DFT results

We ran SevenNet-l3i5 (machine-learned potential) on Na$_2$NiCuAs$_2$ (P$\bar{6}$m2) and found that its volume is 19.9 Å^3/atom. We ran BEEF-vdW on ZnCdC$_2$N$_4$ (R$\bar{3}$m) (2 + 2 superlattice) and found that its median photon energy hν for optical transitions is 6.596 eV. We ran N12 on Pd$_2$NiPtSi$_2$ (P2$_1$/m) (2 + 2 superlattice) and found that its volume is 13.6 Å^3/atom. When an ultrathin sheet of SrH$_2$S$_2$ (two layers, turned 180°, H over S) is calculated with DFT-LDA, the ionization potential is 5.23 eV. We ran OFR2 on LiSePS (Pm) and found that its volume is 18.8 Å^3/atom. We ran DFT (r2SCAN) on MoCrNi (Imma) and found that its density is 9.244 g/cm³, its mean distance to the closest neighbouring atom is 2.459 Å, its unit cell dimension a is 4.560 Å, its unit-cell parameter b is 4.766 Å, its cell length c is 6.832 Å and its avg. distance from Mo to its 16 NNs is 2.798 Å. When ordered Ba$_{0.5}$Sr$_{0.5}$Ni$_3$ (R$\bar{3}$m) (2 + 2 superlattice) is calculated with MS-PBEl, the D(E) averaged from about 0.4 eV below to about 0.4 eV above E$_F$ is 1.121 states/eV per atom, the spin polarization ratio near the Fermi energy is -21.37 % and the largest on-site spin moment is 0.293 Bohr magnetons. When Mg$_2$SnGeO$_6$ (Amm2) (2 + 2 superlattice) is calculated with hybrid DFT (HSE06), the median photon energy hν for optical transitions is 11.85 eV. When Sc$_4$RuCu$_2$Ga (R$\bar{3}$m) is calculated with DFT (r2SCAN), the D(E) averaged from about 0.4 eV below to about 0.4 eV above E$_F$ is 0.551 states/eV per atom. We ran PBEsol+DMFT on 3R-NbSe$_2$ and found that its largest long-lived d-shell local moment in the paramagnetic state is 0.283 Bohr magnetons, its max. d-shell μ$_{inst}$ is 1.713 Bohr magnetons and its quasiparticle mass enhancement 1/Z is 1.197. We ran SevenNet-l3i5 (machine-learned potential) on HfMn$_2$Co$_2$Zn (Imm2) (1 + 1 superlattice) (remark: not the ground state) and found that its Debye temperature derived from elastic moduli is 286.8 K. When D023 ZrAl3 (I4/mmm) is calculated with DFT (PBEsol), the D(E) averaged from about 0.4 eV below to about 0.4 eV above E$_F$ is 0.271 states/eV per atom.